First-principles data

[r2SCAN] Ca6 O8 Zr1 (100) (Fm-3m): surface formation energy = 0.83 J m⁻²
[NEVPT2] K1 O2 Sc1 (R-3m): E(⁴T_2) of Cr³⁺ = 1.918 eV, energy of the ⁴T1(F) ligand-field band of trivalent chromium = 2.91 eV
[r2SCAN] Ba3 N8 O6 P6 (P-3): magnetic moment per atom = 0.00 Bohr magnetons per atom
[r2SCAN] Ga2 Ir1 Re1 (Fm-3m) (remark: with most of the surface rearranged): elongation of the Wulff shape = 1, flatness of the Wulff construction = 1, surface area fraction of the dominant form on the equilibrium crystal shape = 50 %, ⟨γ⟩_Wulff = 1.458 J m⁻², ΔE_f (5 nm particle) = 0.151 eV atom⁻¹, equilibrium morphology sphericity = 0.96
[r²SCAN+U] Li1 O8 Ti4 V1 (C2/m): bulk elastic modulus = 106 GPa
[RPBE] C54 TiGe2 (311) (Fddd): RPBE ΔE_ads(*H) = -0.06 eV, ΔE_OH* (RPBE) = -1.31 eV, RPBE-calculated ΔE_ads(H) − ΔE_ads(OH) = 1.25 eV
[r2SCAN] Cd1 Pd3 (213) (I4/mmm): surface formation energy = 1.47 J m⁻²
[r²SCAN+rVV10, against HSE06's band edges] Se2 Si1 (P21/c), Mn_Si defect: donor level below the CBM = 3.06 eV, acceptor level above the VBM = 1.34 eV, deepest defect energy level (above the VBM or below the CBM, whichever is closer) = 1.34 eV, defect-related photoluminescence (PL) peak energy = 1.49 eV, classical capture barrier height in the configuration coordinate diagram = 1.32 eV
[r2SCAN] SrZn2O3 (Cmc21): ΔH_f = -2.07 eV atom⁻¹
[r2SCAN] Gd2 Hg1 O4 (C2/m): ρ = 8.87 g/cm3, energy above the lowest-energy combination of other phases = -37 meV atom⁻¹, cohesive energy (E_coh) = 5.65 eV atom⁻¹
[r2SCAN] Hf2MoIn (P4/mmm): ρ = 11.81 g/cm3, energy above the lowest-energy combination of other phases = -71 meV atom⁻¹, total DOS at the Fermi energy = 0.50 per eV per atom
[HSE06] Ba2 Cu2 Hf1 S5 (C2/m): calculated bandgap energy = 1.14 eV